Simulation summary

We ran rev-vdW-DF2 on the reaction Ir(C2H4)2(acac)* → Ir(C2H4)2* + acac* on Ir(111) precovered with 7.4 O per nm² (1.61 nm² cell, acac: acetylacetonate) (remark: this method missed its lab check on clean surfaces' barriers) and found that its activation barrier relative to the adsorbed reactant is 1.03 eV, its transition-state level on the energy profile, with the gas-phase reactant as zero is -0.61 eV and its ΔΔE_TS (covered − clean, each vs. gas phase) is 1.44 eV.
We ran optB88-vdW//rev-vdW-DF2 on N2O(a) → NO(a) + N(a) on Ru(0001) precovered with 1.3 2,4-dimethylpentadienyl/nm² (1.59 nm² cell, dmpd: 2,4-dimethylpentadienyl) (remark: the same calculation in rev-vdW-DF2 missed its lab check on clean surfaces' barriers) and found that its activation barrier relative to the adsorbed reactant is 0.21 eV, its E_TS − E(separately adsorbed products) is 2.28 eV and its transition-state level on the energy profile, with the gas-phase reactant as zero is -1.33 eV.
When the dissociation of adsorbed AlH(CH3)2 into adsorbed Al(CH3)2 and H on Al/Ir-terminated IrAl(110) with 9.8 preadsorbed F atoms per nm² (cell cross-section 1.02 nm^2) is calculated with r2SCAN+rVV10//rev-vdW-DF2 (remark: the same calculation in rev-vdW-DF2 missed its lab check on clean surfaces' barriers; the surface itself rearranges; the layer rearranges into a higher form than its reference, and a lower one may exist; an adsorbed state may be short-lived; it may split as it lands; the layer has a lower arrangement that the search missed; the saddle has no imaginary mode on a rigid slab; the search may have missed a lower arrangement of the layer; may include a further rebuilding of the surface), the activation barrier relative to the adsorbed reactant is 0.37 eV.
We ran RPBE//rev-vdW-DF2 on the elementary step AlCl2I* + * → AlClI* + Cl* on Ni2Al3(10-11) with Al termination and found that its activation barrier relative to the adsorbed reactant is 0.36 eV and its transition-state level on the energy profile, with the gas-phase reactant as zero is -1.53 eV.
When BH3* dissociation to BH2* + H* on B/Mo(321) with 16.2 B atoms/nm² (cell cross-section 1.11 nm^2) is calculated with RPBE//rev-vdW-DF2 (remark: the barrier may be too high, as the path starts above the reactants' lowest state; the surface itself rearranges; the layer rearranges into a higher form than its reference, and a lower one may exist; the search may have missed a lower arrangement of the layer), the activation barrier relative to the adsorbed reactant is 0.67 eV, the E_TS − E(separately adsorbed products) is 0.68 eV, the transition-state level on the energy profile, with the gas-phase reactant as zero is -1.52 eV and the ΔΔE_TS (covered − clean, each vs. gas phase) is 0.72 eV.
When the step Mo((CH3)3CN)2(NH2)* -> Mo((CH3)3CN)2* + NH2* on the Mo/N-terminated β-Mo2N(001) slab is calculated with RPBE//rev-vdW-DF2 (remark: the program warned about an electronic state), the activation barrier relative to the adsorbed reactant is 0.48 eV.
When SiH3Cl* → SiH2Cl* + H* on Co/Si-terminated CoSi(100) with 3.4 preadsorbed CH2CHCH2 per nm² (cell cross-section 1.17 nm^2) is calculated with optB88-vdW//rev-vdW-DF2 (remark: the same calculation in rev-vdW-DF2 missed its lab check on clean surfaces' barriers; the layer rearranges into a higher form than its reference, and a lower one may exist; it may split as it lands), the activation barrier relative to the adsorbed reactant is 0.20 eV.
When dissociation of adsorbed W(CH3)6 into adsorbed W(CH3)5 and CH3 on the Si-terminated (112) surface of tetragonal WSi2 carrying 3.2 N(CH3)2 per nm² (cell cross-section 1.24 nm^2) is calculated with RPBE//rev-vdW-DF2 (remark: the reactant is unbound in this method, so this means little), the activation barrier relative to the adsorbed reactant is 0.67 eV.
When the reaction MoF5* → MoF4* + F* on Si-terminated Mo3Si(110) precovered with 5.2 I per nm² (1.35 nm² cell) is calculated with RPBE//rev-vdW-DF2, the activation barrier relative to the adsorbed reactant is 0.42 eV, the transition-state level on the energy profile, with the gas-phase reactant as zero is 0.27 eV and the ΔΔE_TS (covered − clean, each vs. gas phase) is 1.63 eV.
We ran r2SCAN+rVV10//rev-vdW-DF2 on the dissociation of adsorbed SiH3Cl into adsorbed SiH3 and adsorbed Cl on the Si-terminated (111) surface of CoSi2 precovered with 9.9 Cl per nm² (cell cross-section 1.12 nm^2) (remark: the same calculation in rev-vdW-DF2 missed its lab check on clean surfaces' barriers; the surface itself rearranges; the layer has a lower arrangement that the search missed; the saddle has no imaginary mode on a rigid slab; the layer rearranges into a higher form than its reference, and a lower one may exist; may include a further rebuilding of the surface; DFT didn't follow the whole path) and found that its activation barrier relative to the adsorbed reactant is 3.31 eV.
When Al(CH3)Cl2* → AlCl2* + CH3* on Rh(100) is calculated with rev-vdW-DF2 (remark: this method missed its lab check; the saddle is mainly another motion than the bond's breaking), the activation barrier relative to the adsorbed reactant is 0.06 eV and the transition-state level on the energy profile, with the gas-phase reactant as zero is -2.27 eV.
We ran RPBE//rev-vdW-DF2 on SiH3N(CH3)2* dissociation to N(CH3)2* and SiH3* on the Si-terminated TaSi2(10-12) surface at a precoverage of 6.5 I nm⁻² (cell cross-section 1.53 nm^2) (remark: the surface itself rearranges; an adsorbed state may be short-lived; it may split as it lands; the layer rearranges into a higher form than its reference, and a lower one may exist; the search may have missed a lower arrangement of the layer; the reactant is unbound in this method, so this means little) and found that its activation barrier relative to the adsorbed reactant is 4.19 eV.
When Ru(OH)(ads) → RuO(ads) + H(ads) on RuAl(110) with mixed Al/Ru termination is calculated with rev-vdW-DF2 (remark: this method missed its lab check), the activation barrier relative to the adsorbed reactant is 1.06 eV.
We ran RPBE//rev-vdW-DF2 on the reaction CH3CHCHC(CH3)O* → CH3CCHC(CH3)O* + H* on Al/Cu-terminated η2-CuAl(001) (axes b < c < a) and found that its activation barrier relative to the adsorbed reactant is 1.33 eV and its transition-state level on the energy profile, with the gas-phase reactant as zero is -0.26 eV.
We ran r2SCAN+rVV10//rev-vdW-DF2 on the Cu(hfac)(cod)* → Cu(cyclo[CH2CH2CHCHCH2CHCHCH])(hfac)* + H* step on the aluminum-terminated θ-CuAl2(001) surface precovered with 3.8 CH3 per nm² (1.83 nm² cell, cod: 1,5-cyclooctadiene, hfac: hexafluoroacetylacetonate) (remark: the same calculation in rev-vdW-DF2 missed its lab check on clean surfaces' barriers; the surface itself rearranges; a bond is so stretched that an adsorbate may be little more than its pieces; an adsorbed state may be short-lived; it may split as it lands; the search may have missed a lower arrangement of the layer) and found that its activation barrier relative to the adsorbed reactant is 2.06 eV.
We ran optB88-vdW//rev-vdW-DF2 on the Si3H8* → SiH3SiH2SiH2* + H* step on Ni/Si-terminated NiSi(111) carrying 1.9 preadsorbed N,N'-dimethylacetamidinate (Me-amd) ligands per nm² (1.54 nm² cell, Me-amd: N,N'-dimethylacetamidinate) (remark: the same calculation in rev-vdW-DF2 missed its lab check on clean surfaces' barriers; the layer rearranges into a higher form than its reference, and a lower one may exist; an adsorbed state may be short-lived; it may split as it lands; the search may have missed a lower arrangement of the layer; the saddle is mainly another motion than the bond's breaking; a reactant or product has no intact minimum) and found that its activation barrier relative to the adsorbed reactant is 0.37 eV.
When CH3N(CH2)CH3* → CH3N(CH)CH3* + H* over the clean Al-terminated D023-ZrAl3(110) surface is calculated with optB88-vdW//rev-vdW-DF2 (remark: the same calculation in rev-vdW-DF2 missed its lab check), the activation barrier relative to the adsorbed reactant is 1.42 eV.
We ran RPBE//rev-vdW-DF2 on the reaction Pt(MeCp)* → Pt(cyclo[C(CH2)CHCHCHCH])* + H* on Pt(111) (remark: the barrier may be too low, as DFT didn't follow the whole path) and found that its activation barrier relative to the adsorbed reactant is 0.95 eV.
When SiF2I2* → SiFI2* + F* on Si-terminated HfSi(210) (b < c < a) is calculated with r2SCAN+rVV10//rev-vdW-DF2 (remark: the same calculation in rev-vdW-DF2 missed its lab check; an adsorbate has partly split; it probably has a faster way to split), the activation barrier relative to the adsorbed reactant is 0.99 eV.
We ran r2SCAN+rVV10//rev-vdW-DF2 on the reaction SiH2I2* → SiHI2* + H* on Si-terminated NiSi2(111) precovered with 5.2 CH2CHCH2 per nm² (cell cross-section 1.15 nm^2) (remark: the same calculation in rev-vdW-DF2 missed its lab check on clean surfaces' barriers; the surface itself rearranges; the layer has a lower arrangement that the search missed; the search may have missed a lower arrangement of the layer; the barrier may be too low, as DFT didn't follow the whole path) and found that its activation barrier relative to the adsorbed reactant is 1.21 eV.
When the reaction Ti(CH3)Cp2* → Ti(CH3)(Cp)* + (Cp)* on Si-terminated C49-TiSi2(021) (axes a < c < b) is calculated with rev-vdW-DF2 (remark: this method missed its lab check; DFT didn't follow the whole path), the activation barrier relative to the adsorbed reactant is 0.94 eV.
We ran rev-vdW-DF2 on the reaction HCOOH* → COOH* + H* on Co(0001) (remark: this method missed its lab check; the barrier may be far too high, as the path may not begin at the reactant's lowest pose; the saddle is mainly another motion than the bond's breaking) and found that its activation barrier relative to the adsorbed reactant is 0.35 eV and its transition-state level on the energy profile, with the gas-phase reactant as zero is -0.31 eV.
We ran r2SCAN+rVV10//rev-vdW-DF2 on the reaction HfH(cyclo[CCHCHCHCH])(NH)Cl* → HfH(cyclo[CCHCHCHCH])Cl* + NH* on Hf/N-terminated HfN(100) (remark: the same calculation in rev-vdW-DF2 missed its lab check) and found that its activation barrier relative to the adsorbed reactant is 1.72 eV.
When the reaction Rh(CH2CHCH2)(CO)2* → Rh(CH2CCH2)(CO)2* + H* on Si-terminated MnP-type RhSi(011) (axes b < a < c) precovered with 7.6 CH3 per nm² (cell cross-section 1.58 nm^2) is calculated with RPBE//rev-vdW-DF2 (remark: the layer rearranges into a higher form than its reference, and a lower one may exist; the barrier may be far too high, as the path may not begin at the reactant's lowest pose; the search may have missed a lower arrangement of the layer; the barrier may be too low, as DFT didn't follow the whole path; the reactant is unbound in this method, so this means little), the activation barrier relative to the adsorbed reactant is 1.59 eV.
When the reaction SiH3Cl* → SiH3* + Cl* on Si-terminated tetragonal MoSi2(112) precovered with 1.8 C6H6 per nm² (cell cross-section 1.65 nm^2) is calculated with optB88-vdW//rev-vdW-DF2 (remark: the same calculation in rev-vdW-DF2 missed its lab check on clean surfaces' barriers), the activation barrier relative to the adsorbed reactant is 0.70 eV and the transition-state level on the energy profile, with the gas-phase reactant as zero is 0.17 eV.
When the reaction Ti(CH3)Cl3* → Ti(CH3)Cl2* + Cl* on Al-terminated γ-TiAl(110) precovered with 17.5 Al per nm² (cell cross-section 1.37 nm^2) is calculated with optB88-vdW//rev-vdW-DF2 (remark: the same calculation in rev-vdW-DF2 missed its lab check on clean surfaces' barriers; DFT didn't follow the whole path), the activation barrier relative to the adsorbed reactant is 0.12 eV and the transition-state level on the energy profile, with the gas-phase reactant as zero is -0.45 eV.
We ran rev-vdW-DF2 on the reaction SiH2I2* → SiH2I* + I* on Si-terminated PtSi(011) (axes b < a < c) precovered with 6.3 I per nm² (cell cross-section 1.58 nm^2) (remark: this method missed its lab check on clean surfaces' barriers; the surface itself rearranges; the barrier may be too high, as the path starts above the reactants' lowest state; the layer rearranges into a higher form than its reference, and a lower one may exist) and found that its activation barrier relative to the adsorbed reactant is 1.59 eV and its E_TS − E(separately adsorbed products) is 0.68 eV.
We ran RPBE//rev-vdW-DF2 on Ni(CH2CHCH2)2* → Ni(CH2CHCH2)(CH2CHCH)* + H* on Al/Ni-terminated NiAl(110) with 5.3 preadsorbed C2H5 per nm² (cell cross-section 0.94 nm^2) (remark: the layer has a lower arrangement that the search missed; the layer rearranges into a higher form than its reference, and a lower one may exist; the reactant is unbound in this method, so this means little) and found that its activation barrier relative to the adsorbed reactant is 3.55 eV.